At the r2SCAN+rVV10 level, a surface Si atom (bonded to 4 Ni and Si, and to Br of the adsorbate; 0.1 Å above the adsorbate-free surface's top heavy atom; one of 2 alike) beside reacted Br2 (split into 2 × Br (on Si)) on bare, unpassivated NiSi(010) (space group No. 62, Pnma setting, b shortest) (surface coverage 0.89 nm⁻²) (remark: the thin slab distorts; the surface is metastable, as it has a lower form; other products may be lower) shows a shortest bond length Si-Ni of 2.26 Å, a longest bond length Si-Ni of 2.43 Å, a bond length Si-Si of 2.48 Å and a bond length Si-Br (to the adsorbate) of 2.26 Å.